DFT results

Formula; Space group; Theory; Result
Mo1 O15 Sr5 Ti4; Cmmm, orthorhombic; r²SCAN+U; "shear elastic modulus 113 GPa; tensile modulus 282 GPa; Poisson ratio (ν) 0.25; volumetric mass density 5.28 g/cc; bulk modulus 185 GPa; universal anisotropy factor A_U 0.01"
Br6 In1 Mn1 Sc1; P312, trigonal; r²SCAN+U+rVV10; "electric field gradient V_zz at Mn -0.10 ×10²¹ V/m²; Mn quadrupolar asymmetry parameter η_Q 0.00; size of the Mn NMR quadrupolar coupling C_Q 0.797 MHz; maximum manganese nuclear quadrupole resonance (NQR) frequency 0.239 MHz; electric field gradient V_zz at Sc -0.144 ×10²¹ V/m²; Sc quadrupolar asymmetry parameter η_Q 0.00"
I1 Lu1 O6 Sr1; P-31c, trigonal; r²SCAN shifted to the HSE06 gap; "n_o(589 nm) 1.84; real part of the refractive index for E ∥ c at 589 nm 1.76"
Fe8 Mo3 Ta1; P3m1, trigonal; r2SCAN; "shear elastic modulus 111 GPa; tensile modulus 283 GPa; Poisson ratio (ν) 0.27; volumetric mass density 9.61 g/cc; bulk modulus 204 GPa; universal anisotropy factor A_U 0.04"
K2Ca3Si3O10; C2/c; r2SCAN; elastic constant C46 -12.2 GPa
Ca1 Cd1 Pt1; Pnma, orthorhombic; r2SCAN; "elastic constant C11 108 GPa; elastic constant C12 57.3 GPa; elastic constant C13 51.5 GPa; elastic constant C22 98.3 GPa; elastic constant C23 75.4 GPa; elastic constant C33 124 GPa"
Mo13Cr3; Amm2; r2SCAN; "magnetisation μ_0M 0.011 T; spin polarization ratio at the Fermi level 5 %"
Ag4 Al1 Sc5; P4/mmm, tetragonal; r2SCAN; cell volume per atom 20 Å3/atom
Hg1 Se1 Sn1; Cmcm, orthorhombic; r²SCAN+rVV10; Fermi-level density of states 0.057 per eV per atom
Mn2 S4 Sn1; P2/m, monoclinic; r2SCAN; "mean Bader effective charge Q_B of Mn 1.31 e; mean Bader effective charge Q_B of Sn 1.32 e; mean Bader effective charge Q_B of S -0.99 e"
Ba2 Fe2 La1 O7; I4/mmm, tetragonal; r²SCAN+U; total magnetic moment per atom 0.8 μB per atom
K2MoOCl5 (potassium oxopentachloromolybdate(V)); I4mm, tetragonal; r²SCAN+U+rVV10 shifted to the HSE06 gap; "direct optical absorption onset E_onset at 1 μm⁻¹ 3.08 eV; theoretical optical absorption onset relative to E_g 0.08 eV; direct optical absorption onset E_onset at 10 μm⁻¹ 3.39 eV; absorption coefficient at 589 nm from direct transitions 0.00 per μm; limiting efficiency of a 0.5-micrometre-thick solar cell based on the direct absorption spectrum 3.6 %"
C15H8ClNO2; P-1; r²SCAN+rVV10; "elastic constant C44 9.7 GPa; elastic constant C55 12.8 GPa; elastic constant C66 7.0 GPa; elastic constant C14 -3.0 GPa; elastic constant C15 1.1 GPa; elastic constant C16 -3.3 GPa"
Ag1 Sc1 Sn1; P-62m, hexagonal; r2SCAN; ΔE_f -0.5 eV/atom
CsLi2SeBr; I4mm; r²SCAN+rVV10; "electron eff. mass (ab plane) 0.45 m₀; electron effective mass along the c axis 0.49 m₀"
Ir1 Ni7; Fm-3m, cubic; r2SCAN; "magnetisation μ_0M 0.79 T; spin polarization ratio at the Fermi level -72 %"